Calculated properties

1. beta-MoB2, at p = 10 GPa: DFT (r2SCAN) volume change -2.995 %